DFT results

* orthorhombic Sn5Ge2Pb3 (space group Imm2): DFT (r2SCAN) cell volume per atom 34.6 A^3/atom
* Cu2Sb-type AlMnGe, under uniaxial strain of -2% in the [001] direction: DFT (r2SCAN) (remark: without LO-TO splitting) highest phonon wavenumber at q = 0 (without LO–TO splitting) 367 cm-1
* monoclinic ordered Mg0.25Cd0.25Hg0.5S (space group Pm): MACE-MPA-0 (machine-learned potential) cell volume per atom 25.9 A^3/atom
* hexagonal ZrS2 (space group P63mc), under uniaxial strain of +1% in the [11-20] direction: HISS theoretical minimum direct energy gap 2.944 eV
* orthorhombic SnPb2SSe2 (space group Imm2): PET-OMat-S (machine-learned potential) cell volume per atom 28.4 A^3/atom
* trigonal PtTiHfS6 (space group P3m1): BEEF-vdW ΔHf -1.11 eV atom⁻¹
* SrPb5Se6 (space group C2/m): PET-OMat-S (machine-learned potential) bulk modulus 47 GPa
* HfZr2SiO8 (space group I-42m), at 10 GPa: DFT (r2SCAN) ΔV/V -3.878 %
* tetragonal AlZn2NaS4 (space group I-42m): TM (remark: doubtful: it includes the strain energy of another functional's geometry) ΔHf -0.97 eV atom⁻¹
* tetragonal Pd4Se (space group P-421c): PET-OMat-S (machine-learned potential) cell volume per atom 16.2 A^3/atom
* hR24-WB3 (space group R-3m): LAK ΔHf -0.28 eV atom⁻¹
* cubic InAuIrHf (space group F-43m): DFT (LDA) ΔHf -0.47 eV atom⁻¹
* monoclinic Cd5ZnMgTe7 (space group Cm), under 3 GPa pressure: MS1 theoretical E_gap 1.37 eV
* triclinic AlRbBr6 (space group P1): hybrid DFT (HSE06) bulk modulus 3 GPa
* B4P2AsSb (space group Amm2), at 2.5 GPa: GLLB-SC theoretical minimum direct energy gap 1.094 eV
* W6AlGe (space group Pm-3): DFT (PBEsol) ΔHf 0.00 eV atom⁻¹